| Compound | Space group | System | Method | Remark | Result |
|---|---|---|---|---|---|
| PdTe2 | P-3m1 | Co substituting for Pd, 1 in 9 | MGGAC | - | density of states within about 0.4 eV of the Fermi energy 0.415 states/eV per atom |
| orthorhombic Ru3NbTa2GeSi2 | Amm2 | - | N12 | - | density of states within about 0.4 eV of the Fermi energy 0.678 states/eV per atom |
| trigonal CuNi3Ti2 | P-3m1 | neutral V(Cu), 36-atom simulation cell | AM05 | - | density of states within about 0.4 eV of the Fermi energy 0.904 states/eV per atom |
| BaAuGe | P213 | - | r2SCAN meta-GGA | - | density of states within about 0.4 eV of the Fermi energy 0.458 states/eV per atom |
| cubic RhNb15 | Pm-3m | Ta(Nb) (site 4 of 4), site fraction 1/30 | BEEF-vdW | - | density of states within about 0.4 eV of the Fermi energy 1.176 states/eV per atom |
| orthorhombic Pd2RbF5 | Imma | neutral V(Pd) (4-fold site), 32-atom simulation cell | HSE06 hybrid DFT | - | density of states within about 0.4 eV of the Fermi energy 0.051 states/eV per atom |
| CoNi3Cu4 | P-4m2 | - | BEEF-vdW | - | density of states within about 0.4 eV of the Fermi energy 1.020 states/eV per atom; DOS spin polarization near EF -55.51 %; maximum local spin moment 1.602 μB |
| Mn6GeSi | Pm-3 | - | r2SCAN+rVV10 | doubtful: the run may have ended in a false, metastable or unconverged electronic or spin state | density of states within about 0.4 eV of the Fermi energy 0.965 states/eV per atom; DOS spin polarization near EF 44.76 %; maximum local spin moment 1.826 μB |
| tetragonal AuZr2Ge2 | P4/mbm | - | HSE06 hybrid DFT | - | density of states within about 0.4 eV of the Fermi energy 0.314 states/eV per atom |
| triclinic In7N6As | P1 | - | r2SCAN-L | - | density of states within about 0.4 eV of the Fermi energy 0.057 states/eV per atom |
| monoclinic In3Au4Sb3Bi2 | Cm | neutral V(Au) (next to 3 Bi and 5 Sb), 36-atom simulation cell | HSE06 hybrid DFT | - | density of states within about 0.4 eV of the Fermi energy 0.343 states/eV per atom |
| Nb2W2S5Te3 | P3m1 | V substituting for Nb (site 2 of 2), 1 in 6 | rVV10 | - | density of states within about 0.4 eV of the Fermi energy 0.424 states/eV per atom; maximum local spin moment 1.030 μB |